Simulation summary

Li₂ZnSiS₄ (#121) was studied in HSE06 hybrid DFT, where its theoretical smallest direct gap equals 4.119 eV and its hole mass (harmonic mean over directions) equals 1.160 m_e.
Bi₂Te₃S (#1) was studied in TASK, where its theoretical band gap equals 0.54 eV.